Calculations on Si–O bond breaking by H₂PO₄⁻(aq) in the Si(OH)₃-OB(OH)₂ cluster model of borosilicate glass (3 further explicit waters, etchant at 1 mol/L, associative path) with LC-ωPBE-D3(BJ)/SMD//B3LYP-D4 (remark: this method missed its lab check) yield a ΔG‡ at 25 °C (maximum rise in G from the reactants or any prior minimum) of 49.4 kJ mol⁻¹ and a log10(k_Eyring/s⁻¹) per bond at 25 °C with 1 mol/L etchant of 4.1.
With HSE06 (partly with r2SCAN force constants) + T-matrix, we obtain for an Ar interstitial in diamond cubic elemental silicon (neutral) (remark: not checked against measurements) a lowest phonon resonance frequency (sharp or broad resonance) in the scattering phase shifts of 7.6 THz.
Calculations on the gas-phase dissociative electron attachment e⁻ + TeCl(NHtBu) → Te(NHtBu)⁻ + Cl with ωB97M-V//ωB97X-D3(BJ) (remark: not checked against measurements) yield a thermodynamic energy threshold E_thr at 0 K of 1.19 eV.
With HSE06 on r2SCAN geometries, we obtain for an O atom (bonded to 1 Ga and 3 Zn; 3.15 Å from the defect) at interstitial H (charge +1; as a hydroxyl; nearest metals Zn at 2.3 Å, Zn at 2.4 Å, Ga at 2.5 Å, Zn at 2.8 Å and Zn at 3.0 Å) in amorphous ternary oxide containing gallium and zinc in a mole ratio of 1 to 2 (remark: such values missed their lab check; a learned potential made the glass) a ¹⁷O quadrupole coupling constant (C_Q) of 5.49 MHz.
Calculations on the wet-etch step in which aqueous HF₂⁻ breaks the W-O bond of the WO₃ cluster model WO₂(OH)-OWO₂OH (2 further explicit waters, etchant at 1 mol/L, a path on which the metal first binds the new group) with B3LYP-D4/C-PCM (remark: this method missed its lab check; rough, as its top isn't a saddle; the metal has fewer neighbors than in many solids, so may react far more easily than its film; the metal may hold too few waters; ωB97M-V's barriers on metals are below measured ones; forms with a further bridge, which can be much lower, were left out) yield a Gibbs free energy increase at 25 °C between the two points that define the ωB97M-V barrier of 40.3 kJ mol⁻¹.
Calculations on gaseous MnO2F (name: fluorodioxomanganese) with binary-encounter-Bethe (BEB) theory on G0W0 levels//ωB97X-D3(BJ) (remark: not checked against measurements; a ground state's spin is unsure) yield a maximum total EI cross section of 7.30 Å² and an electron ionization (EI) cross-section peak energy of 111 eV.
With a mean-field microkinetic model on optB88-vdW//rev-vdW-DF2 (worse than guessing on published processes), we obtain for Ni growth on Ni(111) by thermal ALD, half-cycle A: Ni(CH₂CHCH₂)₂, half-cycle B: O₂ (doses: 10 Pa for 2 s then 100 Pa for 10 s, with 5 s purges) (remark: this model missed its lab check; the growth of metal is probably false, as such processes give oxides; the model has no sink for the precursor's carbon, so any that stays limits growth; saturation is unsure, as dense layers rebuild the surface; self-limited growth) a net Ni deposition per ALD cycle at 200 °C of 2.7 atoms/nm².
Calculations on substitutional Nb on the Hf site complexed with a F interstitial in monoclinic hafnium dioxide (P2₁/c, No. 14) (charge -2, spin 1, about C1 symmetry, nucleus: F with 3 Hf at 2.19 to 2.40 Å and 5 O at 2.28 to 2.51 Å, part of the defect, 3.26 Å from the atom with the most spin) with PBEsol on HSE06 geometries (remark: in a test radical the isotropic part was over 25% off the all-electron value) yield a ¹⁹F isotropic hyperfine interaction A_iso of 3.36 MHz and an anisotropic ¹⁹F hyperfine constant b (A∥ = a + 2b) of 2.88 MHz.
With r2SCAN meta-GGA, we obtain for substitutional Cl on the Te site complexed with a H interstitial in zinc-blende cadmium(II) telluride (F4̄3m, No. 216) (charge 0, atom: Te with 4 Cd at 2.84 to 2.86 Å, 4.6 Å from the defect) a net Bader charge on Te in the ground state of -0.60 e and a shift in the QTAIM atomic charge of Te from its value in the defect-free crystal of 0.00 e.
Calculations on a Si vacancy near the interface in a HfO₂/SiO₂/Si(001) stack (4.4 Å into the Si from interface 1, the upper (001) face of Si against SiO2, at a site bonded to 4 Si, Fermi level at the VBM of Si, against Si) with HISS (remark: one site in one model; a nearby site is lower; a lower state of another sort isn't counted; not checked against measurements) yield an E_form(q = +1) of 4.26 eV and an E_form(q = -1) of 5.39 eV.
Calculations on substitutional Ga on the Al site complexed with substitutional Hf on the Al site in wurtzite aluminium nitride (P6₃mc, No. 186) (in its lowest form at each charge) with r2SCAN meta-GGA (remark: not checked against measurements) yield a relaxation volume (charge state +1, electron reservoir at the VBM) of 9.9 Å^3, an Ω_rel for q = +1 with EF at the conduction-band minimum of 16.6 Å^3, a sensitivity of the defect formation energy to biaxial tensile strain in the (001) plane, charge state +1, electron chemical potential at the VBM of -138 meV/% and a rate of change of formation energy with axial tensile strain, stress applied along [100] only, charge +1, electron chemical potential at the valence band maximum of -49 meV/%.
Calculations on single Zr atom on suspended single-layer 1T-PtS₂ with one V_S in the top face with HSE06+rVV10 on r2SCAN+rVV10 geometries (remark: not checked against measurements; a trap on the path costs more to leave; from below, a trap on the path costs more to leave; assumes that the spin changes freely) yield a top-to-bottom penetration barrier (Eb) from the as-landed adsorbed state of 2.94 eV and an activation energy for passing through the sheet from below, starting from the landing site of 0.42 eV.
Calculations on a Ga atom (bonded to 4 O; to 5 O without the defect; 2.42 Å from the defect) at an O vacancy (charge 0; the missing O was bonded to 1 Ga and 2 Zn; nearest metals Zn at 1.6 Å, Zn at 1.6 Å, Ga at 2.4 Å, Zn at 2.7 Å and Zn at 2.8 Å) in amorphous ternary oxide containing gallium and zinc in a mole ratio of 1 to 5 with LAK on r2SCAN geometries (remark: such values missed their lab check; a learned potential made the glass) yield a ⁷¹Ga NMR quadrupolar coupling parameter C_Q of 21.5 MHz.
Calculations on a free-standing 0.49 nm thick (111) film of Nb3Al (Pm-3n) (7 atomic layers, both faces Al-terminated) with PBEsol on rescaled r2SCAN geometries (remark: this method missed its lab check on elements' work functions) yield a work function of 3.83 eV.
Calculations on a recoiling O atom in cubic magnesium monoxide (Fm3̄m, No. 225) (bonded to 6 Mg, 184-atom cell at 0 K, kicked about 3° off [211], 33° from pointing at a bonded neighbour, on a line that passes 1.1 Å from the Mg atom 1.8 Å ahead, one trajectory after a recoil of 42.8 eV) with PBEsol on r2SCAN geometries (remark: not checked against measurements) yield a highest potential energy of any trajectory frame, referenced to the ideal crystal of 31.40 eV.
Calculations on an N atom (bonded to 2 H, and to 2 W of the surface) of intact adsorbed NH2 on uncovered (110) face of tungsten (coverage 0.88 per nm²) with RPBE ΔSCF on r2SCAN+rVV10 geometries (remark: its lab check passed, but had no case like this; at best metastable, as a reacted form is lower) yield a N 1s binding energy (referenced to the Fermi level, calibrated to one measured line) of 398.25 eV.
Calculations on a Ga atom (bonded to 4 O; 3.57 Å from the defect) at an O vacancy with one H 3.5 Å away (charge -1; as H on metal; the missing O was bonded to 1 In, 1 Ga and 1 Zn; the metals nearest to the vacant site are Zn at 1.7 Å, In at 1.9 Å, In at 2.4 Å, Zn at 3.3 Å and In at 3.4 Å) in amorphous phase of In-Ga-Zn-O with 2:1:2 cation stoichiometry with HSE06 on r2SCAN geometries (remark: such values missed their lab check; a learned potential made the glass; it may ionize in a larger cell; metals trap two of the electrons, and in HSE06 such forms are almost never as stable as charge +1) yield a ⁷¹Ga NMR quadrupolar coupling parameter C_Q of -6.5 MHz.
With r2SCAN meta-GGA, we obtain for interstitial Ag in ScAl7N8 (Cm) (an ordered alloy) (remark: the spin is unsure; a lower state may be missing) an unpaired electron count at charge +3 of 0.0, an unpaired electron count at charge +2 of 1, an unpaired electron count at charge +1 of 0.0, an unpaired electron count at charge -1 of 0.0 and a local magnetic moment on the Ag atom in charge state +2, within its PAW sphere of 0.25 μ_B.
Calculations on an O atom (bonded to 2 In and 1 Ga; 2.89 Å from the defect) at interstitial H (charge -1; as H on metal; nearest metals Zn at 1.6 Å, In at 1.9 Å, Zn at 2.4 Å, Zn at 2.5 Å and Ga at 2.9 Å) in amorphous phase of In-Ga-Zn-O with 2:1:3 cation stoichiometry with LAK on r2SCAN geometries (remark: such values missed their lab check; a learned potential made the glass; usually not the lowest form at this charge) yield a ¹⁷O quadrupole coupling constant (C_Q) of 5.53 MHz.
Calculations on CH₃CH(CH₂)CH₃ on Al/Ru-terminated RuAl(110) with optB88-vdW//rev-vdW-DF2 (remark: the same calculation in rev-vdW-DF2 missed its lab check) yield a formation energy with CH₄(g) and H₂(g) as reference states of 1.89 eV.
Calculations on the gas-phase protolysis Rh(EtCp)(chd) + PH3 → Rh(PH2)(chd) + EtCpH (EtCpH: 1-ethylcyclopentadiene, chd: 1,3-cyclohexadiene) with PBE0-D3(BJ)//ωB97X-D3(BJ) (remark: the same calculation in ωB97M-V missed its lab check on activation energies; the saddle lies below the separated products) yield an activation enthalpy ΔH‡ at 298 K for the singlet pathway from isolated reactants of 91.4 kJ mol⁻¹.
Calculations on an O atom (bonded to 2 In and 2 Zn; 3.15 Å from the defect) (the higher in coupling of 2 such) at an O vacancy holding one H (charge -1; as H on metal; the missing O was bonded to 2 In and 1 Zn; nearest metals Zn at 1.9 Å, In at 2.1 Å, In at 2.2 Å, Zn at 2.6 Å and Zn at 2.9 Å) in amorphous In-Zn oxide (In:Zn = 1:3) with LAK on r2SCAN geometries (remark: such values missed their lab check; a learned potential made the glass; it may ionize in a larger cell; metals trap two of the electrons, and in HSE06 such forms are almost never as stable as charge +1) yield a ¹⁷O quadrupole coupling constant (C_Q) of 3.59 MHz.
Calculations on substitutional Fe on the Ti site in anatase titanium(IV) oxide (I4₁/amd, No. 141) (net spin 3 μB at charge +1 and 4 μB at charge 0) with HSE06 hybrid DFT (remark: the same atoms are lower as another defect; such barriers missed their lab check, and real ones can be far lower) yield an electron capture barrier from Marcus theory (initial charge state +1) of 0.78 eV.
Calculations on Mg diffusion via vacancies in orthorhombic dinickel silicide (Pnma, No. 62) (on Ni's site, paired with a vacancy of Ni, axes b < a < c) with r2SCAN meta-GGA yield a Bader charge on Mg at the saddle point of 1.62 e, a μ(Mg) at the transition state of 0 μ_B, a relaxation volume ΔV_rel at the transition state of 5.7 Å^3, a shortest Mg-Ni interatomic distance at the saddle point of 2.47 angstrom and a shortest Mg-Si interatomic distance at the saddle point of 2.53 angstrom.